MACE-MPA-0+D3(BJ) (machine-learned potential) gives monoclinic ordered Hf0.5ZrTi0.5S3O (C2) (remark: doubtful: the cell and its end members may not have kept one structure) an E_mix (ref. HfZr2TiO8 and HfZr2TiS8, both C222) of 213.7 meV per atom.